DFT results

At the PBEsol level, Zn4SSe2Te (R3m) shows a bulk elastic modulus of 62 GPa.

At the PBEsol level, Ba1 Mg1 Pd2 (R-3m) shows a density of states within about 0.2 eV of the Fermi energy of 0.423 states/eV per atom, a mean carrier speed at the Fermi energy of 5.242 10⁵ m/s, a Hill-averaged shear modulus GH of 22.32 GPa, an E_VRH of 57.13 GPa, an elastic modulus C11 of 86.56 GPa and an elastic modulus C12 of 27.03 GPa.

At the r2SCAN+D3(BJ)-ATM level, Sr3PBr3 (Pm-3m) shows a direction-averaged hole mass mh (harmonic mean) of 0.447 m_e.

At the SevenNet-l3i5 (machine-learned potential) level, Au1 Cu2 Hf3 (P4/mmm) shows a mean atomic volume of 18 A^3/atom.

At the BEEF-vdW level, As1 Bi1 Cd1 Sn1 (I212121) (remark: doubtful: it includes the strain energy of another functional's geometry) shows an E_form of 0.0 eV/atom.

At the r2SCAN+D3(BJ) level, Ga2 Ge1 Te1 (I-42d) shows an average electron effective mass of 0.05 m_e.

At the PBEsol level, N3 Sc1 Zr2 (P-3m1) shows a density of states within about 0.2 eV of the Fermi energy of 0.263 states/eV per atom, a Hill-averaged shear modulus GH of 167.9 GPa, an E_VRH of 411.3 GPa, an elastic modulus C12 of 133.6 GPa, an elastic modulus C13 of 150.1 GPa and an elastic modulus C33 of 444.2 GPa.

At the PBEsol level, Ag3 Al2 Ga1 Li3 Sc3 (Imm2) shows a bulk elastic modulus of 83 GPa.

At the PET-OMAD-S (machine-learned potential) level, Mg1 Ni2 Ta1 (P4/mmm) (remark: without LO-TO splitting) shows a highest optical phonon frequency at Γ of 271 cm^-1.

At the r2SCAN level, Ba2 Si1 Zn3 (P-6m2) shows a mean atomic volume of 28 A^3/atom.

According to HSE06, Br4 Cs2 Pb1 (C2/m) ((010) plane strained biaxially by +2%, remaining dimensions unchanged) has a theoretical band gap of 3.8 eV.

At the r2SCAN level, Ru2 Ta1 Zr1 (P4/mmm) shows a density of states within about 0.2 eV of the Fermi energy of 0.744 states/eV per atom.

According to AM05, C6 Hf2 Mo3 V1 (P3m1) (remark: doubtful: it includes the strain energy of another functional's geometry) has an E_form of -0.4 eV/atom.

At the MACE-MPA-0 (machine-learned potential) level, Ag1 Ca1 O2 (C2/m) (remark: doubtful) shows a bulk elastic modulus of 87 GPa.

According to PET-OMAD-S (machine-learned potential), Co1 Ge1 V1 (P63/mmc) (remark: without LO-TO splitting) has a highest optical phonon frequency at Γ of 302 cm^-1.

According to r2SCAN, As2 Nb5 P4 Ta1 (Imm2) (ε_biax = -2% in the (001) plane) has a lowest zone-centre optic mode frequency (negative when imaginary) of 61.29 cm^-1.

At the HSE06 level, CdSnSiO5 (C2/c) (at 4 GPa) shows a lowest zone-centre optic mode frequency (negative when imaginary) of 21.37 cm^-1.

At the LDA level, Ir1 Na1 Se2 (P-3m1) shows a lowest zone-centre optic mode frequency (negative when imaginary) of 127.2 cm^-1.

According to r2SCAN, Cu2 Hf1 Rb2 S4 (C222) has a lowest zone-centre optic mode frequency (negative when imaginary) of 52.36 cm^-1.

According to r2SCAN+rVV10, Sb2Se2Te (R-3m) has an a-axis lattice constant of 4.119 angstrom, a length of lattice vector c of 29.46 angstrom, a mass per unit volume of 6.088 g/cm^3 and a nearest-neighbor distance averaged over all atoms of 2.877 angstrom. Measurements on it find a = 4.12, c = 29.5 Å (hexagonal, single crystal, approximate, end of single-phase solid solution range).

According to PBEsol, Ag1 Al4 Ti5 (P4/mmm) has an elastic modulus C44 of 107.5 GPa, a Voigt-Reuss-Hill Poisson ratio ν_VRH of 0.267, a longitudinal sound velocity vl (polycrystalline) of 6.670 km/s, a polycrystalline transverse sound velocity of 3.762 km/s and a Debye temperature from elastic constants of 496.0 K.

According to PBEsol, Al1 Ba2 Mg1 Zn1 (Cm) has a density of states within about 0.4 eV of the Fermi energy of 0.754 states/eV per atom, a highest Γ-point phonon frequency of the simulation cell of 274.3 cm^-1 and a mixing enthalpy with respect to Immm Ba2Zn2Al and Immm Ba2Mg2Al of 11.58 meV per atom.

According to r2SCAN, Ge2 Pb1 Si2 Sn1 (P-1) has an E_form of 0.2 eV/atom.

At the HSE12s level, Co6 Ga1 Sn4 Zn1 (P6/mmm) shows a density of states within about 0.4 eV of the Fermi energy of 0.297 states/eV per atom, an electron spin polarization in an energy window around EF of 2.74 % and a largest on-site spin moment of 2.051 μB.

According to r2SCAN, K2 Na1 S2 Sb1 Se2 (Fmm2) has a mean atomic volume of 29 A^3/atom.

According to r2SCAN-L, Au5 Y1 (P4/mmm) has an E_form of -0.4 eV/atom.

At the HSE06 level, KAgC2 (P4/mmm) (-0.75% biaxial strain in the (110) plane) shows a theoretical band gap of 3.4 eV.

According to PBEsol, Ge2 S2 Sn1 Te1 (P3m1) (remark: doubtful: it relaxed to a cell whose proportions differ from the given one's by over 8%) has an elastic modulus C13 of 30.69 GPa, an elastic modulus C33 of 55.63 GPa, an elastic modulus C44 of 27.69 GPa, a Voigt-Reuss-Hill Poisson ratio ν_VRH of 0.269, a longitudinal sound velocity vl (polycrystalline) of 3.844 km/s and a polycrystalline transverse sound velocity of 2.160 km/s.

According to HSE06, B2NP (P-4m2) (at 2 GPa) has a change in cell volume of -0.813 %.

At the AM05 level, Cr2FeCoAl8 (I4/mmm) (remark: not the ground state) shows a magnetic moment per atom of 0.4 μB/atom.

At the PBEsol+D3(BJ) level, GaAlAs2 (P3m1) (+1.5% biaxial strain in the (0001) plane) shows a theoretical band gap of 0.7 eV.

At the PET-OMat-S (machine-learned potential) level, C3 Ti1 Zr2 (I4/mmm) shows a mean atomic volume of 12 A^3/atom.